Task: estimate the DFT (r2SCAN) result for CsRb [P4/mmm, tetragonal].
Answer: density of states within about 0.2 eV of the Fermi level 0.885 states/eV per atom and mean Fermi velocity 5.012 10⁵ m/s

Task: estimate the PET-OMat-S (machine-learned potential) result for Al3BN4 [P-43m].
Answer: bulk modulus 219 GPa

Task: estimate the PBE+D3(BJ) result for SnTe₂ (tin ditelluride) [Fd3̄m, cubic] (-1.5% biaxial strain parallel to (001)) (remark: doubtful).
Answer: energy relative to the unstrained cell 1.681 meV/atom

Q: What does HSE06@PBE give for Sr₄BiNbO₈ [C2/m, monoclinic]?
A: The calculated band gap is 1.6 eV.

Q: What does DFT (LDA) give for MoS₂ (molybdenum disulfide) [Pa3̄, cubic] (pressurized to 1.5 GPa)?
A: The net moment is 0.3 μB per atom.

Q: What does DFT-PBE give for Sn₃SiO₈ [R3̄, rhombohedral] (+3% biaxial strain parallel to (101̄0))?
A: The lattice constant c is 9.184 Å, the density is 6.538 g/cm³, the mean distance to the nearest neighbour is 1.930 Å, the shortest distance from Si to its first shell of neighbours is 1.828 Å, the longest distance from Si to its first shell of neighbours is 1.907 Å and the strain normal to the (10-10) plane is -2.119 %.

Q: What does DFT (LDA) give for Sn₃C₂Ge [P3m1, trigonal]?
A: The energy of formation is 0.8 eV per atom.

Task: estimate the DFT-PBE result for CdZnO₂ [R3̄m, rhombohedral].
Answer: volume 12 Å³ per atom

Q: What does DFT-PBEsol give for Ge3Si3N8 [R3] (+1.5% uniaxial strain along [0001]) (remark: doubtful)?
A: The hole mass (harmonic mean over directions) is 1.311 m_e.

Q: What does PBE+D3(BJ) give for Li₂AuGe [F4̄3m, cubic] (remark: without LO-TO splitting)?
A: The top optical phonon is 393 cm⁻¹.

Task: estimate the DFT-PBE result for CdZn₂Se₃ [P3m1, trigonal] (+1.5% axial strain along [112̄0] at fixed cross-section) (remark: without LO-TO splitting).
Answer: top optical phonon 222 cm⁻¹

Q: What does DFT (LDA) give for NbSeTe [P6̄m2, hexagonal] (P6̄m2 ordering, 35% unlike pairs)?
A: The calculated band gap is 0.0 eV.

Q: What does PBE0 give for RbO₃Cl [R3m, rhombohedral] (+1.6% axial strain along [11̄00] at fixed cross-section)?
A: The calculated smallest direct gap is 7.784 eV.

Task: estimate the DFT (LDA) result for Co₂PdNi₂ [R3̄m, rhombohedral].
Answer: net moment 1.0 μB per atom

Q: What does DFT-PBE give for TiNb [Pmmn]?
A: The volume is 18 Å³ per atom.

Q: What does DFT-PBEsol give for BaCa₂Bi₂ [P3̄m1, trigonal]?
A: The volume is 39 Å³ per atom.